Computed values

With harmonic transition-state theory on rev-vdW-DF2, we obtain for the reaction HF* → F* + H* on Si-terminated CoSi2(111) (remark: this method missed its lab check on barriers) a log10 of the forward rate constant in s⁻¹ (200 °C) of 9.7, a log10 of the forward rate constant in s⁻¹ (300 °C) of 10.0, a log10 of the forward rate constant in s⁻¹ (400 °C) of 10.3, a log10 of the backward rate constant in s⁻¹ (300 °C, per site at unit coverages) of 0.4 and a log10 of the reaction probability per collision from the gas (300 °C) of -2.0.
With PBEsol + dilute-defect thermodynamics with r2SCAN vibrations, we obtain for interstitial zirconium (Zr_i) in ZrSi2 (zirconium disilicide) (Cmcm, No. 63) (most favourable hollow-site position identified, excluding dumbbell configurations) (remark: not checked against measurements) a log10 of the equilibrium concentration per lattice site at 400 °C (stoichiometric crystal) of -42.5, a log10 of the equilibrium concentration per lattice site at 400 °C (0.2 at.% excess Si) of -48.9 and a log10 of the equilibrium concentration per lattice site at 400 °C (0.2 at.% excess Zr) of -28.6.
Calculations on the vacancy–germanium complex (VSi–GeSi) in MnP-type nickel monosilicide (at the lowest point of the migration energy curve) with RPBE (remark: a rival form or path lies close; not checked against measurements) yield a relaxation volume of -1.1 Å³.
Calculations on the sublimation In2(mmp)2(Me)4(s) → In2(mmp)2(Me)4(g) (molecular solid, P21/c, 2 f.u. per primitive cell) with PBE0-D4//rev-vdW-DF2 (remark: the same calculation in rev-vdW-DF2 missed its lab check on differences between like compounds) yield a static sublimation energy (no vibrations) of 106.1 kJ/mol, a sublimation enthalpy at 298 K (estimated as the static energy minus 2RT) of 101.2 kJ/mol and a D4 dispersion part of the static sublimation energy of 118.5 kJ/mol.
Calculations on the antipolar Pbca phase of ZrO2 with Sb substituted on 18.8% of the cation sites and 4.69% of the O sites vacant for charge compensation (stress-free, Zr26Sb6O61 SQS supercell, one configuration) with HSE06 on r2SCAN+rVV10 geometries (remark: not checked against measurements; a more distorted form of the stress-free antipolar phase is lower) yield a theoretical band gap (counting any defect levels) of 2.9 eV.
With r²SCAN, we obtain for an O atom (bonded to 1 In, 1 Ga and 2 Zn; 3.15 Å from the defect) at interstitial H (charge -1; as H on metal; nearest metals Ga at 1.6 Å, Ga at 2.0 Å, In at 2.6 Å, Zn at 3.5 Å and Zn at 3.5 Å) in melt-quenched amorphous InGaZnO4 (quench rate 270 K/ps) (remark: not checked against measurements; a learned potential made the glass; usually not the lowest form at this charge; without the cell's charged background, about 0.2 eV higher per unit of positive charge; with the core hole its sign may differ) an initial-state O 1s binding-energy shift (relative to its element's mean in the defect-free film) of 0.22 eV and an initial-state O 1s binding-energy shift (relative to the same atom without the defect) of -0.37 eV.
With DD-RSH-CAM, we obtain for hafnium on a lattice site (HfSi) in diamond cubic silicon (remark: not converged with the cell's size; a charge may not be stable) an emission width at 300 K (electron capture at charge +1) of 0.24 eV.
With harmonic transition-state theory on optB88-vdW//rev-vdW-DF2, we obtain for the reaction NH3* + F* → NH2* + HF* on Si-terminated NbSi2(10-12) (remark: the same calculation in rev-vdW-DF2 missed its lab check on barriers) a log10 of the forward rate constant in s⁻¹ (200 °C, per site at unit coverages) of 0.3, a log10 of the forward rate constant in s⁻¹ (300 °C, per site at unit coverages) of 2.4, a log10 of the forward rate constant in s⁻¹ (400 °C, per site at unit coverages) of 3.9 and a log10 of the backward rate constant in s⁻¹ (300 °C, per site at unit coverages) of 6.9.
With r2SCAN+rVV10, we obtain for an O atom (in C2F3O2, which has no bond to the surface; bonded to C; accepting an H bond from N; one of 2 alike) of reacted CF3COOH (split into C2F3O2 (with no bond to the surface) and H (on N)) on β-Si3N4 (0001) with surface densities of 6.0 nm⁻² for NH2 and 6.0 nm⁻² for NH (surface coverage 0.67 nm⁻²) (remark: other products may be lower) a bond length O-C of 1.23 Å, a hydrogen-bond length from H to its acceptor (accepted from N) of 1.95 Å and a height above the adsorbate-free surface's top heavy atom of 1.7 Å.
With r2SCAN+rVV10, we obtain for single Cu atom on S-deficient freestanding monolayer 1H-WS2, two neighbouring S atoms removed from the top surface (TS for passing through the sheet) a deformation energy of the sheet of 5.08 eV.
With PBEsol ΔSCF on r2SCAN+rVV10 geometries, we obtain for a surface Ru atom (bonded to 9 Ru, and to F of the adsorbate; level with the adsorbate-free surface's top heavy atom; one of 7 alike) beside the adsorbed product of the step WF6 → WF5* + F* on clean (0001) surface of ruthenium (surface coverage 0.99 nm⁻²) (remark: its lab check passed, but had no case like this; the product may have lower forms) a core-level Ru 3d5/2 binding energy (from the Fermi level, calibrated to one measured line) of 279.79 eV and a core-level Ru 3d5/2 binding-energy shift (relative to the substrate's own line) of -0.20 eV.
With RPBE on rescaled r2SCAN geometries, we obtain for a suspended 0.65 nm diameter [111]-oriented nanowire of NiAl (nickel monoaluminide) (Pm-3m, No. 221) (14-atom Al7Ni7 repeat unit) a density of states at the Fermi level of 0.540 states/(eV atom).
Calculations on Al in place of one Sc atom 0.2 Å below the Al/Sc-terminated Al3Sc(111) surface with r2SCAN+rVV10 on rescaled rev-vdW-DF2 geometries (remark: the same calculation in rev-vdW-DF2 missed its lab check on pure metals) yield a substitution energy (Al taken from solid Al, Sc returned to solid Sc) of 1.85 eV and a segregation energy (from the like site 4.9 Å deep, negative if this site is favored) of -0.95 eV.
Calculations on a single Ru adatom on Mo(110) with Pt in a quarter of its top layer with transition-state theory on PBEsol with r2SCAN+rVV10's prefactor (remark: not checked against measurements; the added element's arrangement is assumed; the prefactor is assumed, and may be tenfold off) yield a rate per path of exchange with a surface atom (25 °C) of 1.5e-05 s⁻¹, a rate per path of exchange with a surface atom (100 °C) of 0.039 s⁻¹, a rate per path of exchange with a surface atom (250 °C) of 300 s⁻¹ and a rate per path of exchange with a surface atom (400 °C) of 43000 s⁻¹.
With rev-vdW-DF2, we obtain for adsorbed SiCl2CH3 on Ir(111) a shortest bond from adsorbate Si to surface Ir of 2.30 Å, a shortest bond from adsorbate Cl to surface Ir of 2.49 Å, a C-H bond length within the adsorbate of 1.10 Å, a C-Si bond length within the adsorbate of 1.87 Å and a longest Si-Cl bond length within the adsorbate of 2.23 Å.
Calculations on electron ionization of gaseous Mo(CO)2(N2) with neutral loss of Mo(CO)(N2) to leave CO⁺ and 2 free electrons with B2GP-PLYP-D3(BJ)//ωB97X-D3(BJ) (remark: not checked against measurements; a ground state's spin is unsure) yield a thermochemical threshold energy at 0 K of 16.82 eV.
With GGA-PBEsol, we obtain for an unsupported 2.4-nm-thick nanosheet with (110) faces, made of CoAl (cobalt aluminide) (Pm-3m, No. 221) (12-layer slab) (remark: not checked against measurements) an excess energy over the bulk crystal (0 K) of 0.141 eV/atom and an excess energy per nominal surface area (0 K) of 2.40 J/m².
Calculations on the gas-phase ion-pair formation e⁻ + BH2Br → BH2⁺ + Br⁻ + e⁻ with PBE0-D3(BJ)//ωB97X-D3(BJ) (remark: not checked against measurements) yield a thermochemical threshold energy at 0 K of 9.71 eV.
Calculations on the gas-phase dissociation WF4(OH) → WF3(OH) + F with PBE0-D3(BJ)//ωB97X-D3(BJ) (remark: not checked against measurements) yield a bond dissociation energy at 0 K of 4.87 eV.
With LC-ωPBE-D3(BJ)/SMD//B3LYP-D4, we obtain for the aqueous cleavage of the Si-O bond of Si(OH)2-O in the ring Si(OH)2O(SiH2O) (a cluster model of strained SiO2) by water (neat H₂O, 3 added explicit H₂O, associative route other than the lowest-lying one located) (remark: this method missed its lab check) a Gibbs energy barrier at 25 °C (largest rise from the reactants or any minimum reached first) of 31.4 kJ/mol.
With r2SCAN on HSE06 geometries, we obtain for Ge on Hf's site in HfZrO4 (Pc) (polar orthorhombic phase, Hf and Zr in alternate (001) planes, charge +1, spin 1/2, about C1 symmetry) a net spin on all the Ge atoms of -0.01 electrons, a net spin on all the Hf atoms of -0.01 electrons, a net spin on all the O atoms of 1.03 electrons and a net spin on all the Zr atoms of -0.01 electrons.
With GGA-PBEsol, we obtain for cation-deficient wurtzite ZnO with 4.17% of cation sites vacant to compensate Hf on 4.17% of cation sites (stress-free, Zn44Hf2O48 SQS supercell, one configuration) (remark: not checked against measurements; the gap is narrow, which makes responses unsure) a static permittivity perpendicular to c (at fixed strain) of 10.10 and a static permittivity along c (at fixed strain) of 11.95.
With non-spin-polarized r2SCAN+rVV10//rev-vdW-DF2 in VASP, we obtain for NH2NH* → NH2* + NH* on Rh(211) (remark: the same calculation in rev-vdW-DF2 missed its lab check; these minima needn't be the lowest) a forward barrier from the local minimum just before the transition state of 0.722 eV and a reverse barrier from the local minimum just after the transition state of 0.539 eV.
Calculations on the complex formed between CH3CH2OH and Si(O)(OSiH3)3 in the gas phase before they react to yield CH2CH2OH and Si(OH)(OSiH3)3 (doublet; second reactant: a molecular model of a non-bridging oxygen, which is an Si-O radical; surface modeled: silica) with r2SCAN-D4//ωB97X-D3(BJ) (remark: not checked against measurements) yield an enthalpy at 298 K relative to the separated reactants of -46.7 kJ/mol.
Calculations on gaseous ZrCpCl3 (10 Pa diluted in 100 Pa N2) with unimolecular rate theory on r2SCAN-D4//PBE0-D3(BJ) (remark: the same calculation in ωB97M-V missed its lab check on main-group rates) yield a log10 of an upper bound on the total one-step unimolecular decomposition rate in s⁻¹ (100 °C) of -35.9, a log10 of an upper bound on the total one-step unimolecular decomposition rate in s⁻¹ (200 °C) of -24.3, a log10 of an upper bound on the total one-step unimolecular decomposition rate in s⁻¹ (300 °C) of -16.7, a log10 of an upper bound on the total one-step unimolecular decomposition rate in s⁻¹ (400 °C) of -11.4 and a temperature at which an upper bound on the total one-step unimolecular decomposition rate reaches 0.01 s⁻¹ of 705 °C.
Calculations on a vacuum-separated HfO2 (011) slab containing 8 cation planes and constructed from the non-centrosymmetric orthorhombic structure (space group Pca2_1) (polar along c, each face carrying 2 × 2 F in place of 2 O per 37 Å²) with r2SCAN+rVV10 (remark: not checked against measurements) yield a mean cation Bader charge in cation layer 1 (counted from the polarization's positive face) of 2.68 e, a mean cation Bader charge in cation layer 2 (counted from the polarization's positive face) of 2.68 e, a mean cation Bader charge in cation layer 3 (counted from the polarization's positive face) of 2.66 e, a mean cation Bader charge in cation layer 4 (counted from the polarization's positive face) of 2.66 e, a mean cation Bader charge in cation layer 5 (counted from the polarization's positive face) of 2.66 e and a mean cation Bader charge in cation layer 6 (counted from the polarization's positive face) of 2.66 e.
With ωB97M-V without VV10//ωB97X-D3(BJ), we obtain for gaseous SnH2(OMe2) (name: (dimethyl ether)dihydridotin) a dipole moment of 3.71 D.
With harmonic transition-state theory on RPBE//rev-vdW-DF2, we obtain for the surface reaction WO2(C2H5)Cl_ads → WO2(C2H4)Cl_ads + H_ads on single-crystal W(110) a log10 of the forward rate constant in s⁻¹ (200 °C) of -2.5, a log10 of the forward rate constant in s⁻¹ (300 °C) of 0.1, a log10 of the forward rate constant in s⁻¹ (400 °C) of 1.9 and a log10 of the backward rate constant in s⁻¹ (300 °C, per site at unit coverages) of -1.6.
With r2SCAN with spin–orbit coupling + Boltzmann transport with a constant relaxation time, we obtain for SrSnP (P4/nmm) (r2SCAN structure) (remark: the same calculation in r2SCAN missed its lab check on Hall coefficients for a constant mean free path; without dispersion, so weakly bound layers or chains may lie too far apart; so anisotropic that a polycrystal's value can lie far from the mean) an ordinary weak-field Hall coefficient at 295 K (negative if electron-like) (field along a) of -5.42 ×10⁻¹⁰ m³/C, an ordinary weak-field Hall coefficient at 295 K (negative if electron-like) (field along c) of -2.69 ×10⁻¹⁰ m³/C and an ordinary weak-field Hall coefficient at 295 K (negative if electron-like) (averaged over directions) of -4.51 ×10⁻¹⁰ m³/C.
Calculations on an H atom (of a hydroxyl; nearest O at 0.968 and 2.35 Å; its O has Ga at 1.85 Å (which has 4 O), Zn at 2.12 Å (5 O)) at interstitial H (charge +1; as a hydroxyl; nearest metals Ga at 2.4 Å, Zn at 2.5 Å, Zn at 2.8 Å, Zn at 2.9 Å and Zn at 2.9 Å) in a-InGaZnO (In:Ga:Zn = 1:3:2) with HSE06 on r2SCAN geometries (remark: such values missed their lab check, which had only other elements; a learned potential made the glass) yield a quadrupole coupling C_Q of ²H of 0.291 MHz and a field-gradient asymmetry η of 0.08.
With DD-PBE0 on HSE06 geometries, we obtain for the vacancy–arsenic complex (VN–AsN) in wurtzite gallium nitride (charge 0, spin 1/2, about Cs symmetry, nucleus: Ga with 4 N at 1.94 to 1.95 Å, 3.2 Å from the atom with the most spin, mean of 2 alike) (remark: the isotropic part lacks core polarization) an isotropic ⁶⁹Ga hyperfine coupling a of 44.8 MHz and an axial ⁶⁹Ga hyperfine coupling b (A∥ = a + 2b) of 2.23 MHz.
With r2SCAN-D4//ωB97X-D3(BJ), we obtain for the product complex of the gas-phase reaction SiCl(CH3)3 + Si(OH)3(Si(OH)3) → Si(CH3)3(Si(OH)3) + SiCl(OH)3 (singlet; second reactant: a molecular model of an oxygen vacancy, which is an Si-Si bond; surface modeled: silica) (remark: not checked against measurements) an enthalpy at 298 K relative to the separated reactants of -43.0 kJ/mol.